r²SCAN predicts that orthorhombic B1 Cu1 Pt2 (space group Cmcm) has an ωp of 4.97 eV, a Fermi velocity vF (rms) of 6.85 ×10⁵ m/s, a ρ·λ of 14.5 ×10⁻¹⁶ Ω m², a min. plasma freq. of 4.27 eV, a Drude plasma energy (maximum over directions) of 5.51 eV and a ρλ along the most favorable axis of 12.2 ×10⁻¹⁶ Ω m².
r²SCAN gives monoclinic Al9 La2 Ni3 (space group C2/c) an ωp of 1.94 eV, a Fermi velocity vF (rms) of 2.38 ×10⁵ m/s, a ρ·λ of 35.2 ×10⁻¹⁶ Ω m², a min. plasma freq. of 1.66 eV, a Drude plasma energy (maximum over directions) of 2.22 eV and a ρλ along the most favorable axis of 27.9 ×10⁻¹⁶ Ω m².
r²SCAN predicts that rhombohedral Ca1 Cu2 Ga4 Pd1 (space group R-3m) has an ωp of 5.71 eV, a Fermi velocity vF (rms) of 8.35 ×10⁵ m/s, a ρ·λ of 13.2 ×10⁻¹⁶ Ω m², a min. plasma freq. of 1.51 eV, a Drude plasma energy (maximum over directions) of 6.91 eV and a ρλ along the most favorable axis of 9.16 ×10⁻¹⁶ Ω m².
r²SCAN predicts that orthorhombic Ga2 Ge3 La3 (space group Cmcm) has an ωp of 2.87 eV, a Fermi velocity vF (rms) of 5.00 ×10⁵ m/s, a ρ·λ of 30.6 ×10⁻¹⁶ Ω m², a min. plasma freq. of 2.59 eV, a Drude plasma energy (maximum over directions) of 3.27 eV and a ρλ along the most favorable axis of 24.0 ×10⁻¹⁶ Ω m².
r²SCAN gives monoclinic Ga1 S2 Sc6 Te3 (space group C2/m) an ωp of 3.36 eV, a Fermi velocity vF (rms) of 4.49 ×10⁵ m/s, a ρ·λ of 20.0 ×10⁻¹⁶ Ω m², a min. plasma freq. of 2.02 eV, a Drude plasma energy (maximum over directions) of 3.91 eV and a ρλ along the most favorable axis of 14.6 ×10⁻¹⁶ Ω m².
r²SCAN predicts that tetragonal Ni4 Si4 Sr1 (space group P42/nmc) has an ωp of 3.52 eV, a Fermi velocity vF (rms) of 4.34 ×10⁵ m/s, a ρ·λ of 18.5 ×10⁻¹⁶ Ω m², a min. plasma freq. of 3.06 eV, a Drude plasma energy (maximum over directions) of 3.73 eV and a ρλ along the most favorable axis of 16.5 ×10⁻¹⁶ Ω m².
r²SCAN predicts that orthorhombic Ru2 Sc8 Zn1 (space group Imm2) has an ωp of 1.89 eV, a Fermi velocity vF (rms) of 1.73 ×10⁵ m/s, a ρ·λ of 25.8 ×10⁻¹⁶ Ω m², a min. plasma freq. of 1.19 eV, a Drude plasma energy (maximum over directions) of 2.44 eV and a ρλ along the most favorable axis of 16.0 ×10⁻¹⁶ Ω m².
r²SCAN predicts that MgZr2Al (space group P4/mmm) has an ωp of 3.71 eV, a Fermi velocity vF (rms) of 4.25 ×10⁵ m/s, a ρ·λ of 16.2 ×10⁻¹⁶ Ω m², a min. plasma freq. of 2.06 eV, a Drude plasma energy (maximum over directions) of 4.31 eV and a ρλ along the most favorable axis of 12.4 ×10⁻¹⁶ Ω m².
r2SCAN+rVV10 predicts that rhombohedral Ca1 Cu1 (space group R-3m) has an ωp of 4.80 eV, a Fermi velocity vF (rms) of 6.43 ×10⁵ m/s, a ρ·λ of 14.6 ×10⁻¹⁶ Ω m², a min. plasma freq. of 4.68 eV, a Drude plasma energy (maximum over directions) of 4.86 eV and a ρλ along the most favorable axis of 14.2 ×10⁻¹⁶ Ω m².
r²SCAN gives orthorhombic Ag7 Au1 F12 (space group Immm) an ωp of 1.20 eV, a Fermi velocity vF (rms) of 2.11 ×10⁵ m/s, a ρ·λ of 76.4 ×10⁻¹⁶ Ω m², a min. plasma freq. of 0.66 eV, a Drude plasma energy (maximum over directions) of 1.73 eV and a ρλ along the most favorable axis of 39.3 ×10⁻¹⁶ Ω m².
r²SCAN predicts that monoclinic Fe1 P1 Ti2 (space group P21/m) has an ωp of 2.23 eV, a Fermi velocity vF (rms) of 2.16 ×10⁵ m/s, a ρ·λ of 22.9 ×10⁻¹⁶ Ω m², a min. plasma freq. of 1.97 eV, a Drude plasma energy (maximum over directions) of 2.40 eV and a ρλ along the most favorable axis of 20.5 ×10⁻¹⁶ Ω m².
r²SCAN gives trigonal Au4 Ca3 In2 Zn2 (space group P-3m1) an ωp of 4.78 eV, a Fermi velocity vF (rms) of 7.00 ×10⁵ m/s, a ρ·λ of 16.3 ×10⁻¹⁶ Ω m², a min. plasma freq. of 3.35 eV, a Drude plasma energy (maximum over directions) of 5.35 eV and a ρλ along the most favorable axis of 13.0 ×10⁻¹⁶ Ω m².